Computed values

TiW (space group P2₁/m), neutral interstitial N atom, 32-site supercell
functional: DFT (r2SCAN)
largest shift of a host atom: 0.294 Å

LaYNb2O8 (space group C2), neutral O vacancy (site 3 of 4), 24-atom cell
functional: DFT (r2SCAN)
largest shift of a host atom: 0.283 Å